Within SCAN0, RbAuO2 (P21/m) is found to have a calculated band gap of 4.40 eV. SrMgPd2Hg (F222) was studied in DFT-PBEsol, where its density of states within about 0.4 eV of the Fermi level equals 0.358 states/eV per atom.